Compound & Case & Method & Remark & Result \\
\hline
amorphous HfO2 surface bearing 6.7 OH groups per nm² & reaction O-H* + HfCp(OMe)3 → O-Hf(C5H5)(OMe)2* + MeOH (HfCp(OMe)3 = (cyclopentadienyl)trimethoxohafnium) at a full inhibitor layer of bis(dimethylamino)dimethylsilane (bound by SiMe2(NMe2)2 + H* → SiC4H12N* + C2H7N; 1.7 per nm²), less one molecule per cell,, surface cell area 1.19 nm² & rev-vdW-DF2//r2SCAN+rVV10 & not checked against measurements; one patch of a glass that a learned potential made & transition-state energy (relative to the separated reactants) -1.11 eV; activation barrier (from the adsorbed state) 0.43 eV; shift of the transition-state energy by the inhibitor (inhibited less uninhibited surface, each at its best site) 0.38 eV; reaction energy (from the separated reactants to the adsorbed products) -1.15 eV; reaction energy (from the separated reactants to the separated products) -1.12 eV \\
amorphous TiO2 surface bearing 4.1 OH groups per nm² & reaction O-H* + Ru(tmm)(CO)3 → O-Ru(CO)3(tmm·H)* (Ru(tmm)(CO)3 = tricarbonyl(trimethylenemethane)ruthenium) at a full inhibitor layer of ethanol (bound by EtOH + OH* → C2H5O* + H2O; 4.1 per nm²), less one molecule per cell,, surface cell area 1.46 nm² & HSE06-D3(BJ)//r2SCAN+rVV10 & not checked against measurements; one patch of a glass that a learned potential made & transition-state energy (relative to the separated reactants) 0.90 eV; activation barrier (from the adsorbed state) 1.65 eV; shift of the transition-state energy by the inhibitor (inhibited less uninhibited surface, each at its best site) 0.68 eV; reaction energy (from the separated reactants to the adsorbed products) -0.41 eV \\
clean (110) facet of W & reaction [C4H7O]* + Ru(tmm)(CO)3 → [C4H7O]Ru(tmm)(CO)2* + CO (Ru(tmm)(CO)3 = tricarbonyl(trimethylenemethane)ruthenium) at a full inhibitor layer of butanal (bound by butanal → C4H7O* + ½ H2; 4.0 per nm²), surface cell area 1.48 nm² & optB88-vdW//r2SCAN+rVV10 & not checked against measurements; from a constrained structure, not a true saddle & transition-state energy (relative to the separated reactants) 2.66 eV; activation barrier (from the adsorbed state) 3.20 eV \\
clean TiN (100) facet & reaction Mo(C6H6)2 → C12H11Mo* + H* (by C-H scission, on the surface's metal atoms) at a full inhibitor layer of aniline (bound by aniline → C6H6N* + ½ H2; 4.5 per nm²), surface cell area 1.78 nm² & optB88-vdW//r2SCAN+rVV10 & not checked against measurements; a spectator ligand has slipped on or left its metal; a structure isn't fully relaxed & transition-state energy (relative to the separated reactants) 3.54 eV; shift of the transition-state energy by the inhibitor (inhibited less uninhibited surface, each at its best site) 3.22 eV \\
clean (0001) facet of Ru & reaction [C5H9O2]* + Hf(NMe2)4 → NMe2* + [C5H9O2]Hf(NMe2)3* (Hf(NMe2)4 = tetrakis(dimethylamido)hafnium) at a full inhibitor layer of pivalic acid (bound by tBuCOOH → C5H9O2* + ½ H2; 3.8 per nm²), surface cell area 1.57 nm² & rev-vdW-DF2//r2SCAN+rVV10 & not checked against measurements & transition-state energy (relative to the separated reactants) 2.03 eV; activation barrier (from the adsorbed state) 2.61 eV \\
clean (111) facet of Cu & reaction CoCp2 → Co(C5H5)* + C5H5* (CoCp2 = bis(cyclopentadienyl)cobalt) at a full inhibitor layer of butanethiol (bound by BuSH → C4H9S* + ½ H2; 6.1 per nm²), surface cell area 1.48 nm² & r2SCAN+rVV10 & not checked against measurements; a surface atom is drawn up, over an unknown barrier; from a constrained structure, not a true saddle & transition-state energy (relative to the separated reactants) 3.12 eV; activation barrier (from the adsorbed state) 3.45 eV; shift of the transition-state energy by the inhibitor (inhibited less uninhibited surface, each at its best site) 2.97 eV \\
amorphous SiO2 surface bearing 4.1 OH groups per nm² & reaction O-H* + Hf(NO3)4 → O-Hf(NO3)3* + HNO3 at a full inhibitor layer of acetic acid (bound by AcOH + OH* → C2H3O2* + H2O; 3.4 per nm²), less one molecule per cell,, surface cell area 1.45 nm² & HSE06-D3(BJ)//r2SCAN+rVV10 & not checked against measurements; one patch of a glass that a learned potential made; the slab has a lower form & transition-state energy (relative to the separated reactants) -0.48 eV; activation barrier (from the adsorbed state) 0.76 eV; shift of the transition-state energy by the inhibitor (inhibited less uninhibited surface, each at its best site) -0.13 eV; reaction energy (from the separated reactants to the adsorbed products) -0.52 eV; reaction energy (from the separated reactants to the separated products) -0.17 eV \\
amorphous Si3N4 surface with 4.3 NH2 nm⁻² and 4.3 NH nm⁻² & reaction Mo(MeCp)(CO)2(NO) → Mo(MeCp)(CO)(NO)* + CO (Mo(MeCp)(CO)2(NO) = dicarbonyl(methylcyclopentadienyl)(nitrosyl)molybdenum) at a full inhibitor layer of acetylacetone (enol) (bound by Hacac + NH2* → C5H7O2* + NH3; 3.4 per nm²), surface cell area 1.16 nm² & r2SCAN+rVV10 & not checked against measurements; from a constrained structure, not a true saddle; its edge-sharing tetrahedra may be unusually reactive; one patch of a glass that a learned potential made; the slab has a lower form & transition-state energy (relative to the separated reactants) 4.13 eV; activation barrier (from the adsorbed state) 4.77 eV; shift of the transition-state energy by the inhibitor (inhibited less uninhibited surface, each at its best site) 3.73 eV \\
vitreous Al3O3N & reaction Al-O + H2O → Al-OH + H-O of one molecule with one Al-O bond, one 1.74 Å Al-O bond singled out for a low TS, attacked Al center bearing 3 O and 1 N, outgoing O attached to 3 Al with its other bonds 117° and 126° from the one that breaks & PBE0-D3(BJ) on r2SCAN+rVV10 geometries & barely checked against measurements; a learned potential made the glass; other bonds change too; probably about 0.2 eV too low, to judge by coupled cluster on molecules; the search is unsure in glasses with a metal; the attacked bond doesn't fully break & transition-state energy (relative to the free gas and the empty glass) 0.28 eV \\
carbon-doped oxide (SiCOH) with two CH3 for every three Si (amorphous Si27C18O45H54 model) & reaction Si-CH3 + H2 → Si-H + CH4 of one molecule with one Si-CH3 bond, scissile bond of 1.83 Å chosen to give a low-energy transition structure, attacked Si center bearing 3 O and 1 C, departing C bearing 3 H and 1 Si, angled 110°, 111° and 113° from that bond & rev-vdW-DF2 on r2SCAN+rVV10 geometries & barely checked against measurements; the glass is a bond-switching model; other bonds change too; probably about 0.2 eV too low, to judge by coupled cluster on molecules & transition-state energy (relative to the free gas and the empty glass) 2.80 eV; activation barrier (from the molecule's lowest state beside the bond) 2.81 eV \\
silicon oxycarbide (amorphous, 9 at% C, 0 at% H, model formula Si42C10O64) & reaction Si-C + HF → Si-F + H-C of one molecule with one Si-C bond, lowest of all such bonds tested & r2SCAN+rVV10 & barely checked against measurements; the glass is a bond-switching model; probably about 0.2 eV too low, to judge by coupled cluster on molecules & transition-state energy (relative to the free gas and the empty glass) 0.72 eV \\
bare Mo(110) & reaction [C4H9O3P]H* + HfCl4 → [C4H9O3P]HfCl3* + HCl at a full inhibitor layer of butylphosphonic acid (bound by BuPO3H2 → PC4H10O3* + ½ H2; 5.9 per nm²), 1.54 nm² cell & rev-vdW-DF2//r2SCAN+rVV10 & not checked against measurements; from a constrained structure, not a true saddle & transition-state energy (relative to the separated reactants) 4.38 eV; activation barrier (from the adsorbed state) 4.69 eV \\
amorphous Al2O3 surface bearing 7.2 OH groups per nm² & reaction [C2H5S]* + MoCl5 → Cl* + [C2H5S]MoCl4 at a full inhibitor layer of ethanethiol (bound by EtSH + OH* → C2H5S* + H2O; 4.5 per nm²), surface cell area 1.11 nm² & rev-vdW-DF2//r2SCAN+rVV10 & not checked against measurements; from a constrained structure, not a true saddle; one patch of a glass that a learned potential made; the slab has a lower form & transition-state energy (relative to the separated reactants) -0.70 eV; activation barrier (from the adsorbed state) 0.35 eV \\
amorphous Ta2O5 surface bearing 4.7 OH groups per nm² & reaction O-H* + Hf(NMe2)4 → O-Hf(NMe2)3* + HNMe2 (Hf(NMe2)4 = tetrakis(dimethylamido)hafnium) at a full inhibitor layer of (dimethylamino)trimethylsilane (bound by SiMe3(NMe2) + H* → SiC3H9* + C2H7N; 3.9 per nm²), surface cell area 1.27 nm² & ωB97M-V//r2SCAN+rVV10 & not checked against measurements; from a constrained structure, not a true saddle; one patch of a glass that a learned potential made; the slab has a lower form & transition-state energy (relative to the separated reactants) 4.30 eV; activation barrier (from the adsorbed state) 5.11 eV \\